Computed values

DFT (PBEsol) predicts that a Ga dopant on a Si site (Ga(Si)) (site 4 of 5) in Sn₇Si₅ (Pm, No. 6) (substituted fraction x = 1/10) has a theoretical highest occupied to lowest unoccupied eigenvalue gap of 0.000 eV.

rVV10 gives an I dopant on a Te site (I(Te)) (site 1 of 7) in ordered WS₀.₂₅Te₁.₇₅ (P3m1, No. 156) (substituted fraction x = 1/28) a theoretical highest occupied to lowest unoccupied eigenvalue gap of 0.000 eV.

r2SCAN+D3(BJ) predicts that Hf3Ti3TeS5Se6 (P31m) (middle pair) has a theoretical highest occupied to lowest unoccupied eigenvalue gap of 0.087 eV.

HSE06 hybrid DFT gives a Fe dopant on a Ti site (Fe(Ti)) in LiNbO3-type ZnTiO₃ (substituted fraction x = 1/8) a theoretical highest occupied to lowest unoccupied eigenvalue gap of 2.287 eV, a M_tot per cell of 2 Bohr magnetons and a largest atomic spin magnetic moment of 2.146 Bohr magnetons.

HSE06 hybrid DFT predicts that a neutral Mn self-interstitial (Mnᵢ) in Mn₂SnS₆ (C2/m, No. 12) (27-atom supercell) has a theoretical highest occupied to lowest unoccupied eigenvalue gap of 0.000 eV, a M_tot per cell of 25 Bohr magnetons and a largest atomic spin magnetic moment of 4.400 Bohr magnetons.

HSE06 hybrid DFT predicts that a neutral Sb-on-In antisite defect (Sb(In)) in In₂Ga₄AlSb₇ (Imm2, No. 44) (28-atom supercell) has a theoretical highest occupied to lowest unoccupied eigenvalue gap of 0.179 eV.

HSE06 hybrid DFT predicts that a Zn dopant on an Al site (Zn(Al)) (site 6 of 7) in ordered Ga₀.₁₂₅Al₀.₈₇₅P₀.₃₇₅As₀.₆₂₅ (Pm, No. 6) (substituted fraction x = 1/14) has a theoretical highest occupied to lowest unoccupied eigenvalue gap of 0.000 eV.

WC predicts that a neutral As-on-In antisite defect (As(In)) in ordered In₀.₂₅Ga₀.₇₅P₀.₂₅As₀.₇₅ (Pmm2, No. 25) (32-atom supercell) has a theoretical highest occupied to lowest unoccupied eigenvalue gap of 0.159 eV.

PBEsol+D3 gives ordered Cd₀.₂₅Hg₀.₇₅Se (Pmn2₁, No. 31) a theoretical highest occupied to lowest unoccupied eigenvalue gap of 0.000 eV.

HSE06 hybrid DFT predicts that a neutral vacancy on the O sublattice (V(O)) (site 1 of 4) in Hf₂TiN₂O₃ (Amm2, No. 38) (48-atom supercell) has a theoretical highest occupied to lowest unoccupied eigenvalue gap of 1.652 eV.

DFT (PBEsol) gives a substitutional Ta atom (Ta(Ge)) (site 2 of 2) in ST12 Ge (8.33% Ta substitution) a theoretical highest occupied to lowest unoccupied eigenvalue gap of 0.000 eV.

N12 predicts that Tl substituting for Cd in Rb2K2CdBi2 (R-3m) (1 in 4) has a theoretical highest occupied to lowest unoccupied eigenvalue gap of 0.000 eV.